We ran ωB97X-D3(BJ) on gaseous CHClBr⁻ (singlet, anion of: bromochloromethyl radical) and found that its Hirshfeld atomic charge of C is -0.35 e, its Hirshfeld atomic charge of H is -0.02 e, its Hirshfeld atomic charge of Cl is -0.29 e and its Hirshfeld atomic charge of Br is -0.34 e.
We ran ωB97X-D3(BJ) on gaseous Ti(OH)4⁺ (doublet, cation of: tetrahydroxotitanium) and found that its Hirshfeld atomic charge of Ti is 0.83 e, its Hirshfeld charge of the least positive hydroxo (OH) ligand is -0.05 e, its most positive Hirshfeld fragment charge of a hydroxo (OH) ligand is 0.32 e, its Hirshfeld spin population ρ_spin(Ti) is -0.01, its lowest integrated spin density on one hydroxyl ligand (Hirshfeld partitioning) is 0.00 and its highest sum of Hirshfeld atomic spin populations over one hydroxo ligand is 0.94.
When CFI2⁺ → CFI⁺ + I (gas phase) is calculated with ωB97M-V//ωB97X-D3(BJ) (remark: not checked against measurements), the fragmentation energy at 0 K is 3.01 eV.
When an O atom (bonded to 3 In and 1 Zn at 2.03 to 2.30 Å) in amorphous indium zinc oxide with an atomic In:Zn ratio of 2:1 (defect-free, melt-quenched sample 1) is calculated with HSE06 on r²SCAN geometries (remark: such values missed their lab check; a learned potential made the glass; the sign means little, as η is near 1), the oxygen-17 quadrupolar coupling C_Q is 3.67 MHz.
When the reaction AlH(Me-amd)* → AlH* + Me-amd* on Ni(111) (Me-amd: N,N'-dimethylacetamidinate) is calculated with r²SCAN+rVV10//rev-vdW-DF2 (remark: the same calculation in rev-vdW-DF2 missed its lab check), the barrier height from the adsorbed reactant to the transition state is 0.33 eV.
When Y5Si3H (space group P63/mcm) (r2SCAN lattice parameters and atomic positions) is calculated with DFT-HSE06 (remark: a lower, magnetic state may exist), the Sharvin conductance per unit area through the (0001) plane is 0.285 ×10¹⁵ S/m², the Sharvin conductance per unit area through the (10-10) plane is 0.161 ×10¹⁵ S/m², the Sharvin conductance per unit area through the (11-20) plane is 0.162 ×10¹⁵ S/m² and the Sharvin conductance per unit area through the (10-11) plane is 0.242 ×10¹⁵ S/m².
We ran scalar-relativistic CCSD(T) on an isolated system of one neutral neon atom and one neutral vanadium atom (collision treated classically, repulsive wall only, lowest state found, as a function of relative translational energy) (remark: not checked against measurements) and found that its transport cross-section σ_tr at E = 100 eV is 2.57 Å², its transport cross-section σ_tr at E = 300 eV is 1.36 Å², its transport cross-section σ_tr at E = 1000 eV is 0.655 Å² and its transport cross-section σ_tr at E = 3000 eV is 0.283 Å².
We ran TASK on an O vacancy near the Al2O3/As-terminated In0.5Ga0.5As(001) interface (3.6 Å into the amorphous Al2O3 from interface 1, the upper As-terminated (001) face of In0.5Ga0.5As against Al2O3, at a site bonded to 3 Al) (remark: one site in one model; shallow levels aren't counted) and found that its stable charge state q for E_F anywhere in the In0.5Ga0.5As band gap is 0.00 e.
We ran DFT-HSE06 on V_O near the a-ZrO2/a-SiO2 interface (z = 5.6 Å into a-ZrO2 (z = 0 at interface 1), bonding neighbors: 3 Zr) (remark: one site in one model; shallow levels aren't counted; a lower structure may be missing) and found that its equilibrium charge state for E_F = E_VBM of a-ZrO2 is 2 e and its q at E_F = E_CBM of amorphous ZrO2 is 0.00 e.
We ran RPBE-D3//r²SCAN+rVV10 on atomic O adsorbed on α-cristobalite SiO2(101) with 4.9 single silanols per nm² (coverage 0.61 per nm², reacted: O2H (with OH from the surface, on Si)) (remark: the same calculation in r2SCAN+rVV10 missed its lab check; other products may be lower) and found that its reactive chemisorption energy, gas-phase reference (negative = exothermic) is -1.83 eV.
We ran r²SCAN-D4//ωB97X-D3(BJ) on the gas-phase dissociative ionization e⁻ + WCl5(OH) → WCl4(OH)⁺ + Cl + 2 e⁻ (remark: not checked against measurements) and found that its 0 K thermochemical limit for the reaction is 10.55 eV.
We ran RPBE on N at the Σ9 symmetric tilt grain boundary with [1-10] tilt axis and (221) habit plane in fcc Rh (solute concentration at the boundary of 1 atom/0.87 nm²) (remark: only its sign in r2SCAN was checked against measurements) and found that its change in ideal work of separation per segregant atom, Rice-Wang thermodynamic model, segregant remaining at its as-fractured site (negative if embrittling) is -1.13 eV.
We ran DFT-HSE06 on a C vacancy near the interface of SiO2 on 4H-SiC(11-20) (distance to interface 2: 5.3 Å, within 4H-SiC, site coordination: 4 Si) (remark: one site in one model) and found that its total spin magnetization in charge state -2 is 0.00 μB and its minimum Si–Si distance across the vacancy (q = -2) is 2.45 Å.
When freestanding 1T-SnS2 monolayer with one Ag adatom is calculated with r²SCAN+rVV10 (remark: a carrier spreads over the cell; such values missed their lab check), the transition level ε(0/-) measured from the VBM is 2.20 eV, the transition level ε(0/-) measured down from the CBM is -0.24 eV and the (0/-1) transition level referenced to vacuum is -4.92 eV.
We ran r²SCAN with semicore states on an O atom (bonded to 2 In and 1 Zn at 1.86 to 2.12 Å) in In-Ga-Zn oxide (amorphous, 3:1:2 metal atomic ratio) (defect-free, melt-quenched sample 3) (remark: such values missed their lab check; a learned potential made the glass) and found that its oxygen-17 quadrupolar coupling C_Q is 4.03 MHz.
We ran DFT-r2SCAN on an In atom (bonded to 6 O; 3.85 Å from the defect) at an O vacancy holding one H (charge -1; as H on metal; the missing O was bonded to 3 In; nearest metals In at 1.4 Å, In at 1.9 Å, In at 2.3 Å, In at 3.1 Å and In at 3.8 Å) in amorphous In2O3 (remark: such values missed their lab check, which had only other elements; a learned potential made the glass; metals trap two of the electrons, and in HSE06 such forms are almost never as stable as charge +1) and found that its ¹¹⁵In quadrupolar coupling constant C_Q is -288 MHz and its electric field gradient asymmetry parameter is 0.89.
We ran transition-state theory on RPBE with r²SCAN+rVV10's prefactor on an isolated Ru adatom on W(110) whose top layer contains In at a fraction of 1/4 (remark: not checked against measurements; the added element's arrangement is assumed) and found that its per-path rate constant for hopping in the lowest-barrier direction at 25 °C is 4.8e-17 s⁻¹, its per-path rate constant for hopping in the lowest-barrier direction at 100 °C is 2.9e-11 s⁻¹, its per-path rate constant for hopping in the lowest-barrier direction at 250 °C is 0.00011 s⁻¹ and its per-path rate constant for hopping in the lowest-barrier direction at 400 °C is 0.49 s⁻¹.
We ran transition-state theory with Eckart tunneling on PW6B95-D3(BJ)//ωB97X-D3(BJ) on the homogeneous gas reaction in which SiCl4 and AlI3 swap ligands to yield SiCl3I and AlClI2 (remark: not checked against measurements) and found that its log₁₀ of the rate coefficient in cm³ molecule⁻¹ s⁻¹ at 100 °C in the high-pressure limit is -24.1, its log₁₀ of the rate coefficient in cm³ molecule⁻¹ s⁻¹ at 200 °C in the high-pressure limit is -22.2, its log₁₀ of the rate coefficient in cm³ molecule⁻¹ s⁻¹ at 300 °C in the high-pressure limit is -20.9 and its log₁₀ of the rate coefficient in cm³ molecule⁻¹ s⁻¹ at 400 °C in the high-pressure limit is -20.0.
When an isolated system of one neutral tin atom and one neutral mercury atom (lowest state found, impact parameter b = 0, vs. E_cm) is calculated with scalar-relativistic LDA (remark: not checked against measurements), the turning-point distance for a collision energy of 1 eV is 2.133 Å, the turning-point distance for a collision energy of 3 eV is 2.001 Å, the turning-point distance for a collision energy of 10 eV is 1.785 Å, the turning-point distance for a collision energy of 30 eV is 1.551 Å, the turning-point distance for a collision energy of 100 eV is 1.278 Å and the turning-point distance for a collision energy of 300 eV is 1.023 Å.
We ran rev-vdW-DF2 on H2O* + I* → HI* + OH* on Si-terminated TaSi2(10-12) (remark: not checked against measurements; the surface itself rearranges) and found that its Δ_rE for separately adsorbed species is 0.64 eV.
When an isolated system of one neutral argon atom and one neutral zirconium atom (lowest unrestricted SCF solution located) is calculated with scalar-relativistic ωB97M-V (remark: unlike r2SCAN's), the difference between the numbers of majority- and minority-spin electrons at 1 Å is 0.00, the difference between the numbers of majority- and minority-spin electrons at 1.2 Å is 2, the difference between the numbers of majority- and minority-spin electrons at 1.3 Å is 2, the difference between the numbers of majority- and minority-spin electrons at 1.4 Å is 2, the difference between the numbers of majority- and minority-spin electrons at 1.5 Å is 2 and the difference between the numbers of majority- and minority-spin electrons at 2.2 Å is 2.
When an isolated system of one neutral selenium atom and one neutral zirconium atom (zero of energy at infinitely separated atoms, lowest electronic state obtained) is calculated with scalar-relativistic PBE0 (remark: not checked against measurements), the energy relative to the separated atoms at R = 1.3 Å is 47.50 eV, the energy relative to the separated atoms at R = 1.4 Å is 30.70 eV, the energy relative to the separated atoms at R = 1.5 Å is 18.73 eV, the energy relative to the separated atoms at R = 1.6 Å is 10.30 eV, the energy relative to the separated atoms at R = 1.8 Å is 0.652 eV and the energy relative to the separated atoms at R = 2 Å is -3.531 eV.
When the gas-phase dissociative electron attachment e⁻ + GaMe2(OAc) → GaMe2 + OAc⁻ is calculated with r²SCAN-D4//ωB97X-D3(BJ) (remark: not checked against measurements), the 0 K thermochemical limit for the reaction is 1.81 eV.
When H2O bound to the Si-terminated (210) face of HfSi (unit cell with b < c < a) is calculated with rev-vdW-DF2, the ΔE_ZPE,ads is 0.08 eV, the net Bader charge of the adsorbate is -0.01 e, the ΔΦ upon adsorption (1 adsorbate per 1.07 nm²) is -0.59 eV and the highest harmonic wavenumber of the adsorbate is 3651 cm-1.